DFT results

Q: What does PBEsol give for Hf6Al2CN in C2/m?
A: The formation energy per atom is -0.83 eV atom⁻¹.

Task: estimate the PBE+D3(BJ) result for NbWS3Se in Cm.
Answer: V/N 18.4 A^3/atom

Task: estimate the MACE-MPA-0 (machine-learned potential) result for In4As3P in P-43m.
Answer: GH 22.53 GPa, Young's modulus (Voigt–Reuss–Hill average) 59.68 GPa, energy relative to the composition-weighted average of InAs and InP in their F-43m forms -0.410 meV per atom, Hill-averaged Poisson ratio 0.325, empirically predicted hardness HV 3.401 GPa and isotropic aggregate VP 4.110 km/s

Q: What does LDA give for TiTaSi4 in C2/m?
A: The density of electronic states g(E) within roughly 0.4 eV on either side of the Fermi level is 0.420 states/eV per atom.